DFT results

r2SCAN run on Y2PdZnO6 (space group R-3) finished: volume = 11.6 Å³/atom
SOGGA run on MnCd2O3 (space group P6_3mc, #186) (remark: not the ground state) finished: magnetic moment = 0.80 μB/atom